{"compound": "co-substituted antipolar Pbca-HfO2 with Sc at a cation fraction of 6.25% and F at an anion fraction of 3.12%", "system": "zero stress, one Hf30Sc2O62F2 special quasirandom structure (SQS)", "method": "HSE06 on r²SCAN+rVV10 geometries", "remark": "not checked against measurements", "computed electronic band gap (counting any defect levels) [eV]": 6.03}
{"compound": "In-doped wurtzite AlN with In on 16.7% of cation sites", "system": "(0001) film, equibiaxial strain +2%, one SQS realization, cell contents Al40In8N48", "method": "HSE06 on r²SCAN+rVV10 geometries", "remark": "this method missed its lab check", "computed electronic band gap (counting any defect levels) [eV]": 3.91}
{"compound": "Nd-doped wurtzite GaN with Nd on 4.17% of cation sites", "system": "zero stress, one Ga46Nd2N48 special quasirandom structure (SQS)", "method": "DFT-HSE06", "remark": "this method missed its lab check; 4f levels left out", "computed electronic band gap (counting any defect levels) [eV]": 3.17}
{"compound": "rocksalt-structured GaN with substitutional Dy at a cation fraction of 16.7%", "system": "zero stress, one Ga40Dy8N48 special quasirandom structure (SQS)", "method": "DFT (LDA)", "remark": "the same calculation in HSE06 missed its lab check; 4f levels left out", "computed electronic band gap (counting any defect levels) [eV]": 1.46}
{"compound": "baddeleyite-type TiO2 with 3 Hf for Ti in 8 formula units", "system": "single stress-free SQS cell, P1", "method": "HSE06 on r²SCAN+rVV10 geometries", "remark": "not checked against measurements; the baddeleyite-type cell's phonons weren't tested", "computed electronic band gap [eV]": 4.16}
{"compound": "tantalum-doped tetragonal HfO2 (P42/nmc), 12.5% of cation sites occupied by Ta, with compensating vacancies on 3.12% of cation sites", "system": "zero stress, one Hf27Ta4O64 special quasirandom structure (SQS)", "method": "HSE06 on r²SCAN+rVV10 geometries", "remark": "not checked against measurements; the tetragonal cell is distorted, and is tetragonal only on average", "computed electronic band gap (counting any defect levels) [eV]": 5.34}
{"compound": "perovskite-phase SrTiO3 with 2 nitrogen substituted for oxygen and 1 oxygen vacancy for every 8 formula units", "system": "lowest-energy ordering sampled, stress-free Pm structure", "method": "DD-PBE0 on r²SCAN+rVV10 geometries", "remark": "not checked against measurements", "computed electronic band gap [eV]": 2.68}
{"compound": "P42/nmc-phase HfO2 with 6.25% Al and 6.25% Y cation substitution, compensated by vacancies on 3.12% of the O sites", "system": "zero stress, one Hf28Al2Y2O62 special quasirandom structure (SQS)", "method": "HSE06 on r²SCAN+rVV10 geometries", "remark": "not checked against measurements; the tetragonal cell is distorted, and is tetragonal only on average", "computed electronic band gap (counting any defect levels) [eV]": 5.92}
{"compound": "h-BN-like AlN with 25% Er substitution on the cation sublattice, layers constrained to be planar", "system": "zero stress, one Al36Er12N48 special quasirandom structure (SQS)", "method": "HSE06 on r²SCAN+rVV10 geometries", "remark": "this method missed its lab check; 4f levels left out", "computed electronic band gap (counting any defect levels) [eV]": 2.79}
{"compound": "polar orthorhombic (Pca21) HfO2 with Mg on 3.12% of the cation sites and compensating vacancies on 1.56% of the O sites", "system": "(001) film at -3% biaxial strain, one quasi-random Hf31MgO63 cell, uniform polarization reversal with the polar and spacer layers swapping roles", "method": "HSE06 on r²SCAN+rVV10 geometries", "computed electronic band gap (at the transition state) [eV]": 5.64}
{"compound": "α-PbO2 phase of TiO2 with 2 boron in place of titanium and 1 oxygen vacancy per 16 formula units", "system": "most stable configuration found, fully relaxed cell, P1 symmetry", "method": "HSE06 on r²SCAN+rVV10 geometries", "remark": "not checked against measurements; the α-PbO2-type cell's phonons weren't tested", "computed electronic band gap [eV]": 4.23}
{"compound": "t-ZrO2 (space group P42/nmc) with 6.25% Ce placed in adjacent cation planes in turn, the planes perpendicular to b of the polar phase", "system": "fully relaxed Zr30Ce2O64 supercell", "method": "DFT-HSE06", "remark": "not checked against measurements", "computed electronic band gap (counting any defect levels) [eV]": 4.36}
{"compound": "Sr-doped polar orthorhombic ZrO2 (Pca2₁) with Sr on 6.25% of cation sites and charge-compensating vacancies on 3.12% of O sites", "system": "(001) film, equibiaxial strain +2%, one SQS realization, cell contents Zr30Sr2O62", "method": "DFT-r2SCAN", "remark": "not checked against measurements", "computed electronic band gap (counting any defect levels) [eV]": 3.91}
{"compound": "non-polar orthorhombic (Pbcn) HfO2 with La on 3.12% of the cation sites, Sc on 3.12% of the cation sites and compensating vacancies on 1.56% of the O sites", "system": "stress-free, one quasi-random Hf30LaScO63 cell", "method": "DFT-PBEsol", "remark": "not checked against measurements", "computed electronic band gap (counting any defect levels) [eV]": 3.71}
{"compound": "baddeleyite-type TiO2 with 6 Hf for Ti in 8 formula units", "system": "single stress-free SQS cell, P1", "method": "HSE06 on r²SCAN+rVV10 geometries", "remark": "not checked against measurements; the baddeleyite-type cell's phonons weren't tested", "computed electronic band gap [eV]": 4.46}
{"compound": "TiO2 (rutile)", "system": "(101) film at 25% of the full misfit strain on RuO2, space group P21/c", "method": "DD-PBE0 on r²SCAN+rVV10 geometries", "remark": "not checked against measurements", "computed electronic band gap [eV]": 3.01}
{"compound": "non-polar Pbcn phase of HfO2 with 6.25% of the cations replaced by Ti", "system": "in-plane lattice fixed to the polar phase's (111) plane at +3% biaxial strain, most stable orientation of this phase, one Hf30Ti2O64 special quasirandom structure", "method": "HSE06 on r²SCAN+rVV10 geometries", "remark": "not checked against measurements", "computed electronic band gap (counting any defect levels) [eV]": 5.21}
{"compound": "rutile-structured TiO2 with 1 aluminum substituted for titanium and 1 interstitially incorporated hydrogen per 16 formula units", "system": "most stable configuration found, fully relaxed cell, P1 symmetry", "method": "DFT (LDA)", "remark": "not checked against measurements; the rutile cell can't hold a distortion that may lower it", "computed electronic band gap [eV]": 1.92}
{"compound": "Gd-doped wurtzite GaN with Gd on 8.33% of cation sites", "system": "ε = -1% (biaxial), (0001) film, Ga44Gd4N48 SQS supercell, collective wurtzite-to-wurtzite inversion via the layered-hexagonal geometry", "method": "HSE06 on r²SCAN+rVV10 geometries", "remark": "4f levels left out", "computed electronic band gap (at the transition state) [eV]": 3.11}
{"compound": "Zn-doped polar orthorhombic Hf0.5Zr0.5O2 (Pca2₁) with Zn on 3.12% of cation sites and charge-compensating vacancies on 1.56% of O sites", "system": "(001) film, equibiaxial strain 0%, one SQS realization, cell contents Zr16Hf15ZnO63", "method": "DFT (LDA)", "remark": "not checked against measurements", "computed electronic band gap (counting any defect levels) [eV]": 3.52}
{"compound": "wurtzite-type Al0.67Sc0.33N containing Si at 18.8% of cation sites and charge-balancing cation vacancies at 6.25% of cation sites", "system": "zero stress, one Al20Sc16Si9N48 special quasirandom structure (SQS)", "method": "DFT-HSE06", "remark": "this method missed its lab check", "computed electronic band gap (counting any defect levels) [eV]": 3.32}
{"compound": "wurtzite AlN with Mg on 16.7% of the cation sites and Ta on 8.33% of the cation sites", "system": "(0001) film at -3% biaxial strain, one quasi-random Al36Mg8Ta4N48 cell", "method": "HSE06 on r²SCAN+rVV10 geometries", "remark": "this method missed its lab check", "computed electronic band gap (counting any defect levels) [eV]": 2.83}
{"compound": "monoclinic (P21/c) ZrO2 with Lu on 12.5% of the cation sites and Ta on 12.5% of the cation sites", "system": "stress-free, one quasi-random Zr24Lu4Ta4O64 cell", "method": "DFT-HSE06", "remark": "not checked against measurements", "computed electronic band gap (counting any defect levels) [eV]": 4.98}
{"compound": "Ba/Nb co-substituted Pca2₁ ZrO2 (Ba on 3.12% of cation sites, Nb on 6.25% of cation sites)", "system": "zero stress, one Zr29Nb2BaO64 special quasirandom structure (SQS)", "method": "DFT-HSE06", "remark": "not checked against measurements", "computed electronic band gap (counting any defect levels) [eV]": 4.56}